Relaxed structures from a DFT study of Cu on Ge's site at the Lomer edge dislocation in Ge (Fd-3m)

They can include metastable forms and reference structures, such as a clean host or a free molecule. Learned potentials proposed many of the starting structures, and made any amorphous part.

The defect in the dipole's cell (CuGe559, charge -1), relaxed in r2SCAN:
560
Lattice="19.962 -20.1924 -2.0262 19.9653 20.1924 1.9898 0 0 16.0607" pbc="T T T"
Ge 33.317 -0.581 -0.075
Ge 19.881 -18.023 -0.019
Ge 22.048 -16.596 -0.021
Ge 17.947 -16.55 -0.018
Ge 20.471 -12.27 -0.019
Ge 24.485 -12.276 -0.024
Ge 16.581 -12.194 -0.015
Ge 12.664 -12.08 -0.013
Ge 26.558 -10.855 -0.025
Ge 10.656 -10.752 -0.01
Ge 18.553 -10.778 -0.016
Ge 22.485 -10.823 -0.022
Ge 14.658 -10.747 -0.014
Ge 8.645 -6.762 -0.008
Ge 12.642 -6.759 -0.012
Ge 16.519 -6.594 -0.014
Ge 20.395 -6.483 -0.02
Ge 24.427 -6.453 -0.024
Ge 28.557 -6.317 -0.027
Ge 32.657 -6.317 -0.031
Ge 10.642 -5.465 -0.01
Ge 6.779 -5.256 -0.008
Ge 14.505 -5.252 -0.012
Ge 18.357 -5.047 -0.017
Ge 22.338 -5.029 -0.021
Ge 26.401 -4.96 -0.024
Ge 34.813 -4.966 -0.032
Ge 30.604 -4.785 -0.027
Ge 9.391 -1.3 -0.009
Ge 11.886 -1.3 -0.01
Ge 5.613 -0.814 -0.001
Ge 15.659 -0.812 -0.015
Ge 1.568 -0.738 0.004
Ge 19.699 -0.739 -0.016
Ge 23.745 -0.689 -0.018
Ge 37.436 -0.675 -0.023
Ge 27.849 -0.553 -0.028
Ge 19.629 -19.449 1.989
Ge 22.301 -15.162 1.983
Ge 18.31 -15.138 1.983
Ge 20.361 -13.705 1.982
Ge 24.4 -13.745 1.981
Ge 16.517 -13.546 2.006
Ge 10.648 -9.414 1.997
Ge 14.663 -9.409 1.995
Ge 18.557 -9.386 1.993
Ge 22.492 -9.369 1.985
Ge 26.564 -9.35 1.982
Ge 30.606 -9.343 1.979
Ge 8.633 -8.093 1.998
Ge 12.658 -8.088 1.996
Ge 16.586 -7.964 1.994
Ge 20.487 -7.91 1.989
Ge 24.496 -7.922 1.984
Ge 28.578 -7.836 1.98
Ge 10.64 -4.163 1.997
Ge 6.863 -3.894 1.999
Ge 14.418 -3.891 1.996
Ge 18.176 -3.63 1.99
Ge 22.162 -3.595 1.987
Ge 26.279 -3.494 1.983
Ge 34.923 -3.499 1.976
Ge 30.616 -3.246 1.979
Ge 8.866 -2.59 1.997
Ge 12.412 -2.589 1.997
Ge 5.177 -2.217 2.003
Ge 16.101 -2.21 1.992
Ge 20.056 -2.149 1.989
Ge 24.081 -2.111 1.987
Ge 37.118 -2.115 1.972
Ge 28.25 -1.971 1.983
Ge 32.963 -1.961 1.977
Ge 8.242 1.975 2.001
Ge 13.022 1.975 1.994
Ge 4.029 2.117 2.004
Ge 17.216 2.118 1.99
Ge 21.275 2.162 1.986
Ge 25.289 2.229 1.984
Ge 35.695 2.242 1.976
Cu 32.524 2.352 1.978
Ge 29.085 2.587 1.979
Ge 10.632 3.24 1.998
Ge 6.255 3.494 2.001
Ge 15.002 3.494 1.994
Ge 19.146 3.598 1.99
Ge 23.177 3.634 1.987
Ge 27.026 3.887 1.982
Ge 30.998 4.109 1.973
Ge 34.032 4.085 1.981
Ge 8.612 7.821 1.999
Ge 12.673 7.821 1.997
Ge 16.764 7.915 1.993
Ge 20.785 7.915 1.988
Ge 24.686 7.978 1.984
Ge 28.626 8.093 1.981
Ge 10.642 9.326 1.998
Ge 14.689 9.335 1.995
Ge 18.768 9.362 1.992
Ge 22.711 9.397 1.985
Ge 26.615 9.416 1.983
Ge 24.739 13.584 1.983
Ge 16.825 13.731 1.994
Ge 20.856 13.7 1.989
Ge 22.896 15.132 1.987
Ge 18.911 15.156 1.992
Ge 20.016 -18.038 3.994
Ge 18.135 -16.556 3.993
Ge 22.124 -16.595 3.992
Ge 20.47 -12.274 3.993
Ge 24.485 -12.277 3.99
Ge 16.585 -12.186 4.014
Ge 12.657 -12.037 4.034
Ge 26.558 -10.856 3.988
Ge 18.557 -10.774 4.005
Ge 22.484 -10.825 3.991
Ge 10.641 -10.734 4.015
Ge 14.667 -10.734 4.013
Ge 8.645 -6.763 4.006
Ge 12.641 -6.758 4.004
Ge 16.519 -6.594 4.002
Ge 20.395 -6.483 3.996
Ge 24.427 -6.453 3.991
Ge 28.557 -6.317 3.989
Ge 32.657 -6.318 3.987
Ge 10.641 -5.464 4.005
Ge 6.779 -5.257 4.006
Ge 14.505 -5.252 4.003
Ge 18.357 -5.047 3.998
Ge 22.338 -5.029 3.994
Ge 26.401 -4.96 3.99
Ge 34.813 -4.966 3.984
Ge 30.604 -4.785 3.986
Ge 9.389 -1.3 4.004
Ge 11.885 -1.299 4.004
Ge 5.611 -0.814 4.008
Ge 15.659 -0.811 3.998
Ge 1.567 -0.74 4.007
Ge 19.701 -0.737 3.994
Ge 23.747 -0.687 3.991
Ge 37.436 -0.677 3.969
Ge 27.853 -0.55 3.992
Ge 33.317 -0.587 4.033
Ge 7.844 0.558 4.008
Ge 13.427 0.561 4.001
Ge 3.726 0.694 4.012
Ge 17.541 0.7 3.997
Ge 21.592 0.749 3.995
Ge 25.635 0.815 3.993
Ge 35.517 0.798 3.991
Ge 29.438 1.269 4.02
Ge 31.897 1.342 3.96
Ge 10.64 4.774 4.006
Ge 6.414 4.955 4.007
Ge 14.865 4.956 4.001
Ge 18.944 5.033 3.996
Ge 22.938 5.052 3.991
Ge 26.791 5.252 3.978
Ge 34.471 5.318 4.011
Ge 30.695 5.439 3.968
Ge 8.581 6.301 4.005
Ge 12.698 6.301 4.003
Ge 16.843 6.447 3.999
Ge 20.89 6.484 3.994
Ge 24.775 6.601 3.985
Ge 28.674 6.734 3.969
Ge 32.618 6.835 4.028
Ge 14.686 10.84 4.002
Ge 18.762 10.815 3.999
Ge 22.703 10.794 3.992
Ge 26.606 10.761 3.989
Ge 24.678 12.209 3.99
Ge 16.757 12.263 4.001
Ge 20.769 12.27 3.995
Ge 12.67 12.357 4.004
Ge 19.08 16.594 3.998
Ge 23.07 16.553 3.994
Ge 21.186 18.034 3.995
Ge 19.663 -19.447 6.004
Ge 22.316 -15.16 6
Ge 18.338 -15.136 6.002
Ge 20.376 -13.701 6.002
Ge 24.409 -13.743 5.998
Ge 16.51 -13.574 6.01
Ge 10.639 -9.404 6.022
Ge 14.666 -9.4 6.018
Ge 18.56 -9.383 6.012
Ge 22.492 -9.371 6
Ge 26.564 -9.352 5.997
Ge 30.606 -9.346 5.994
Ge 8.627 -8.087 6.018
Ge 12.656 -8.086 6.014
Ge 16.59 -7.959 6.013
Ge 20.489 -7.909 6.006
Ge 24.496 -7.923 5.998
Ge 28.578 -7.838 5.995
Ge 10.639 -4.162 6.011
Ge 6.861 -3.892 6.011
Ge 14.419 -3.888 6.009
Ge 18.177 -3.626 6.003
Ge 22.163 -3.592 6
Ge 26.276 -3.498 5.999
Ge 34.946 -3.524 6.007
Ge 30.604 -3.263 6.005
Ge 8.866 -2.588 6.012
Ge 12.412 -2.588 6.011
Ge 5.177 -2.213 6.016
Ge 16.1 -2.207 6.006
Ge 20.057 -2.145 6.003
Ge 24.081 -2.107 6
Ge 37.122 -2.108 5.981
Ge 28.247 -1.976 5.998
Ge 32.965 -2.023 6.011
Ge 8.259 1.974 6.015
Ge 13.019 1.976 6.009
Ge 4.081 2.113 6.018
Ge 17.198 2.117 6.005
Ge 21.227 2.158 6.002
Ge 25.184 2.218 5.997
Ge 36.023 2.216 5.982
Ge 32.388 2.542 6.006
Ge 28.86 2.598 5.981
Ge 10.638 3.237 6.012
Ge 6.283 3.494 6.015
Ge 14.994 3.495 6.009
Ge 19.117 3.601 6.005
Ge 23.109 3.638 6.001
Ge 26.861 3.904 5.995
Ge 34.351 3.909 5.992
Ge 30.648 4.158 5.992
Ge 8.613 7.82 6.013
Ge 12.673 7.82 6.011
Ge 16.764 7.914 6.007
Ge 20.785 7.913 6
Ge 24.689 7.975 5.993
Ge 28.634 8.081 5.981
Ge 10.642 9.325 6.012
Ge 14.689 9.335 6.009
Ge 18.769 9.36 6.004
Ge 22.713 9.395 5.997
Ge 26.623 9.408 5.988
Ge 24.738 13.584 5.997
Ge 16.825 13.73 6.008
Ge 20.856 13.7 6.004
Ge 22.895 15.132 6
Ge 18.911 15.156 6.004
Ge 20.029 -18.038 8.012
Ge 18.151 -16.552 8.012
Ge 22.134 -16.592 8.009
Ge 20.476 -12.272 8.011
Ge 24.488 -12.277 8.006
Ge 16.582 -12.203 8.017
Ge 12.658 -12.078 8.018
Ge 26.559 -10.857 8.004
Ge 10.646 -10.752 8.02
Ge 14.66 -10.752 8.016
Ge 18.553 -10.784 8.015
Ge 22.488 -10.824 8.008
Ge 8.638 -6.753 8.022
Ge 12.64 -6.752 8.018
Ge 16.523 -6.584 8.016
Ge 20.398 -6.478 8.01
Ge 24.426 -6.456 8.007
Ge 28.555 -6.324 8.007
Ge 32.66 -6.325 8.003
Ge 10.639 -5.461 8.019
Ge 6.774 -5.25 8.021
Ge 14.505 -5.248 8.017
Ge 18.361 -5.04 8.012
Ge 22.341 -5.026 8.009
Ge 26.401 -4.963 8.006
Ge 34.825 -4.986 8.006
Ge 30.603 -4.797 8.006
Ge 9.392 -1.302 8.02
Ge 11.886 -1.3 8.019
Ge 5.622 -0.818 8.025
Ge 15.657 -0.812 8.014
Ge 1.587 -0.747 8.027
Ge 19.696 -0.739 8.012
Ge 23.74 -0.691 8.009
Ge 37.472 -0.695 7.994
Ge 27.846 -0.555 8.005
Ge 33.372 -0.577 8
Ge 7.852 0.559 8.023
Ge 13.426 0.561 8.016
Ge 3.743 0.695 8.027
Ge 17.537 0.7 8.013
Ge 21.583 0.751 8.01
Ge 25.619 0.821 8.007
Ge 35.594 0.819 7.995
Ge 29.372 1.318 8
Ge 31.861 1.307 8.021
Ge 10.641 4.772 8.02
Ge 6.422 4.956 8.023
Ge 14.861 4.957 8.016
Ge 18.933 5.034 8.012
Ge 22.918 5.056 8.008
Ge 26.762 5.267 8.002
Ge 34.469 5.271 7.997
Ge 30.624 5.466 7.997
Ge 8.585 6.302 8.021
Ge 12.697 6.302 8.018
Ge 16.837 6.449 8.015
Ge 20.878 6.488 8.01
Ge 24.751 6.611 8.006
Ge 28.631 6.77 8.002
Ge 32.608 6.785 8.003
Ge 14.687 10.838 8.017
Ge 18.763 10.813 8.012
Ge 22.703 10.791 8.005
Ge 26.607 10.757 7.998
Ge 24.679 12.205 8.001
Ge 16.758 12.26 8.014
Ge 20.769 12.268 8.009
Ge 12.671 12.353 8.018
Ge 19.081 16.597 8.009
Ge 23.071 16.554 8.007
Ge 21.188 18.039 8.007
Ge 19.663 -19.447 10.019
Ge 22.316 -15.16 10.019
Ge 18.337 -15.136 10.023
Ge 20.376 -13.701 10.019
Ge 24.409 -13.743 10.015
Ge 16.509 -13.574 10.023
Ge 10.639 -9.403 10.019
Ge 14.665 -9.398 10.014
Ge 18.559 -9.382 10.017
Ge 22.491 -9.372 10.017
Ge 26.562 -9.356 10.013
Ge 30.606 -9.349 10.01
Ge 8.626 -8.085 10.026
Ge 12.655 -8.085 10.022
Ge 16.59 -7.958 10.018
Ge 20.489 -7.908 10.017
Ge 24.495 -7.925 10.015
Ge 28.576 -7.844 10.012
Ge 10.64 -4.162 10.028
Ge 6.863 -3.893 10.031
Ge 14.419 -3.889 10.026
Ge 18.177 -3.627 10.021
Ge 22.162 -3.594 10.017
Ge 26.276 -3.498 10.013
Ge 34.947 -3.514 10.007
Ge 30.612 -3.256 10.01
Ge 8.867 -2.589 10.028
Ge 12.413 -2.589 10.027
Ge 5.18 -2.214 10.034
Ge 16.1 -2.208 10.022
Ge 20.056 -2.146 10.021
Ge 24.08 -2.109 10.017
Ge 37.135 -2.116 10.002
Ge 28.247 -1.974 10.013
Ge 32.978 -1.988 10.007
Ge 8.263 1.973 10.031
Ge 13.018 1.975 10.024
Ge 4.089 2.113 10.035
Ge 17.195 2.117 10.021
Ge 21.221 2.158 10.018
Ge 25.175 2.219 10.015
Ge 36.043 2.217 10.004
Ge 28.847 2.6 10.01
Ge 32.391 2.587 10.01
Ge 10.639 3.238 10.028
Ge 6.289 3.495 10.031
Ge 14.992 3.496 10.025
Ge 19.113 3.602 10.021
Ge 23.101 3.64 10.017
Ge 26.849 3.909 10.012
Ge 34.378 3.915 10.009
Ge 30.625 4.17 10.009
Ge 8.614 7.82 10.029
Ge 12.672 7.819 10.027
Ge 16.762 7.915 10.023
Ge 20.78 7.915 10.018
Ge 24.679 7.982 10.014
Ge 28.609 8.102 10.012
Ge 10.642 9.324 10.028
Ge 14.688 9.334 10.025
Ge 18.766 9.361 10.02
Ge 22.705 9.4 10.016
Ge 26.605 9.426 10.013
Ge 24.74 13.58 10.012
Ge 16.835 13.717 10.029
Ge 20.857 13.699 10.017
Ge 22.898 15.13 10.014
Ge 18.913 15.156 10.017
Ge 20.016 -18.038 12.029
Ge 18.134 -16.557 12.03
Ge 22.124 -16.595 12.026
Ge 20.468 -12.275 12.03
Ge 24.484 -12.278 12.024
Ge 16.583 -12.186 12.018
Ge 12.656 -12.037 12.002
Ge 26.557 -10.858 12.022
Ge 18.556 -10.775 12.024
Ge 22.483 -10.826 12.026
Ge 10.64 -10.734 12.025
Ge 14.666 -10.733 12.019
Ge 8.644 -6.762 12.038
Ge 12.641 -6.757 12.033
Ge 16.519 -6.593 12.031
Ge 20.395 -6.483 12.026
Ge 24.426 -6.455 12.021
Ge 28.555 -6.323 12.016
Ge 32.659 -6.323 12.014
Ge 10.641 -5.464 12.035
Ge 6.779 -5.255 12.039
Ge 14.505 -5.251 12.033
Ge 18.357 -5.046 12.028
Ge 22.338 -5.028 12.025
Ge 26.4 -4.963 12.02
Ge 34.824 -4.983 12.007
Ge 30.602 -4.795 12.014
Ge 9.392 -1.301 12.036
Ge 11.886 -1.3 12.035
Ge 5.621 -0.817 12.042
Ge 15.657 -0.812 12.03
Ge 1.587 -0.747 12.044
Ge 19.696 -0.739 12.029
Ge 23.74 -0.691 12.025
Ge 37.472 -0.695 12.011
Ge 27.845 -0.555 12.02
Ge 33.371 -0.576 12.015
Ge 7.852 0.559 12.04
Ge 13.426 0.561 12.032
Ge 3.742 0.696 12.043
Ge 17.536 0.7 12.028
Ge 21.583 0.751 12.026
Ge 25.619 0.822 12.023
Ge 35.593 0.82 12.013
Ge 29.372 1.318 12.02
Ge 31.861 1.308 12
Ge 10.641 4.772 12.036
Ge 6.422 4.956 12.04
Ge 14.861 4.956 12.033
Ge 18.933 5.034 12.029
Ge 22.918 5.056 12.026
Ge 26.762 5.267 12.023
Ge 34.468 5.27 12.021
Ge 30.623 5.466 12.02
Ge 8.585 6.302 12.037
Ge 12.697 6.301 12.035
Ge 16.837 6.449 12.031
Ge 20.877 6.489 12.027
Ge 24.751 6.611 12.022
Ge 28.63 6.77 12.02
Ge 32.607 6.785 12.012
Ge 14.689 10.835 12.034
Ge 18.768 10.807 12.031
Ge 22.702 10.794 12.026
Ge 26.605 10.76 12.027
Ge 24.677 12.21 12.025
Ge 12.671 12.349 12.035
Ge 16.765 12.25 12.033
Ge 20.769 12.272 12.028
Ge 19.091 16.589 12.029
Ge 23.076 16.55 12.024
Ge 21.195 18.034 12.024
Ge 19.63 -19.448 14.034
Ge 22.299 -15.163 14.037
Ge 18.307 -15.139 14.042
Ge 20.358 -13.706 14.04
Ge 24.398 -13.746 14.032
Ge 16.513 -13.547 14.026
Ge 10.647 -9.414 14.043
Ge 14.662 -9.409 14.037
Ge 18.557 -9.386 14.036
Ge 22.492 -9.369 14.031
Ge 26.564 -9.351 14.028
Ge 30.606 -9.345 14.025
Ge 8.633 -8.093 14.046
Ge 12.657 -8.088 14.04
Ge 16.586 -7.964 14.038
Ge 20.487 -7.911 14.034
Ge 24.496 -7.922 14.03
Ge 28.578 -7.837 14.027
Ge 10.64 -4.163 14.043
Ge 6.863 -3.893 14.047
Ge 14.419 -3.89 14.041
Ge 18.176 -3.629 14.036
Ge 22.162 -3.593 14.033
Ge 26.275 -3.498 14.027
Ge 34.946 -3.521 14.007
Ge 30.604 -3.261 14.016
Ge 8.867 -2.589 14.044
Ge 12.413 -2.59 14.043
Ge 5.179 -2.213 14.05
Ge 16.1 -2.209 14.038
Ge 20.056 -2.147 14.036
Ge 24.081 -2.108 14.034
Ge 37.121 -2.107 14.024
Ge 28.246 -1.976 14.027
Ge 32.966 -2.02 14.006
Ge 8.26 1.974 14.047
Ge 13.019 1.976 14.04
Ge 17.198 2.117 14.036
Ge 21.226 2.158 14.034
Ge 25.183 2.217 14.033
Ge 36.022 2.217 14.027
Ge 32.386 2.543 14.017
Ge 28.858 2.599 14.037
Ge 10.638 3.237 14.044
Ge 6.283 3.494 14.047
Ge 14.994 3.495 14.04
Ge 19.117 3.601 14.037
Ge 23.108 3.638 14.034
Ge 26.859 3.905 14.029
Ge 34.349 3.909 14.026
Ge 30.646 4.159 14.024
Ge 8.612 7.819 14.046
Ge 12.673 7.819 14.043
Ge 16.765 7.913 14.04
Ge 20.786 7.913 14.037
Ge 24.689 7.976 14.035
Ge 28.63 8.083 14.04
Ge 10.642 9.324 14.045
Ge 14.689 9.333 14.042
Ge 18.77 9.359 14.04
Ge 22.713 9.396 14.034
Ge 26.621 9.411 14.036
Ge 24.738 13.586 14.032
Ge 16.834 13.72 14.035
Ge 20.857 13.702 14.038
Ge 22.895 15.135 14.035
Ge 18.912 15.159 14.04
Ge 4.081 2.113 14.052
Ge 13.427 0.561 16.047
Ge 17.54 0.699 16.043
Ge 21.591 0.748 16.039
Ge 25.633 0.813 16.037
Ge 35.519 0.802 16.018
Ge 29.43 1.268 16
Ge 14.865 4.956 16.048
Ge 18.943 5.033 16.045
Ge 22.937 5.052 16.044
Ge 26.789 5.252 16.048
Ge 34.467 5.317 16.008
Ge 30.688 5.445 16.046
Ge 16.843 6.447 16.048
Ge 20.89 6.484 16.045
Ge 24.774 6.602 16.042
Ge 32.616 6.835 15.987
Ge 14.687 10.839 16.048
Ge 18.763 10.814 16.046
Ge 22.703 10.794 16.039
Ge 26.606 10.762 16.037
Ge 24.678 12.209 16.038
Ge 16.758 12.261 16.048
Ge 20.769 12.27 16.042
Ge 19.081 16.599 16.05
Ge 23.071 16.557 16.044
Ge 21.188 18.041 16.045
Ge 7.846 0.558 16.053
Ge 3.728 0.694 16.057
Ge 31.887 1.343 16.06
Ge 10.639 4.773 16.051
Ge 6.413 4.955 16.056
Ge 8.58 6.301 16.054
Ge 12.698 6.301 16.051
Ge 28.668 6.738 16.051
Ge 12.67 12.354 16.05
